Calculated properties

When Ag₃CuS₄Tl₄ in I-42m is calculated with SCAN+rVV10 (remark: doubtful: it includes the strain energy of another functional's geometry), the energy of mixing from TlCuS and TlAgS in the P4/nmm structure is 16.61 meV/atom.